Simulation summary

When Ca$_{2}$RhSi$_{3}$ (space group No. 191) is calculated with DFT (r2SCAN), the calculated electronic band gap is 0.00 eV.